Calculated properties

LaPtAs (lanthanum platinum arsenide) (No. 109)
functional: DFT-HSE06
calculated band gap: 0.0 eV

ScNi4B (scandium nickel boride) (No. 191)
functional: DFT-r2SCAN
calculated band gap: 0.0 eV

Tl2CdBr4 (thallium cadmium bromide) (No. 55)
functional: DFT-HSE06
calculated band gap: 3.5 eV

ScIr2Ga3 (Cmcm)
functional: DFT-r2SCAN
calculated band gap: 0.0 eV

Mn3O5F (No. 2)
functional: DFT-HSE06
calculated band gap: 0.0 eV

AgGaO(SO4) (No. 15)
functional: DFT-HSE06
calculated band gap: 3.9 eV

Ca4AsSe2Cl (No. 139)
functional: DFT-HSE06
calculated band gap: 2.2 eV

Na2ScPaSe4 (sodium scandium protactinium selenide) (No. 10)
functional: DFT-HSE06
calculated band gap: 0.0 eV